Calculated properties

Within rev-vdW-DF2, BiNiTe (space group P3m1, No. 156) is found to have an average DOS within approximately ±0.4 eV of the Fermi level of 0.526 states/eV per atom.